First-principles data

formula	symmetry	system	theory	calculated direct gap E_g,dir [eV]
SeO3	Cmcm	at 1 GPa	DD-PBE0	6.354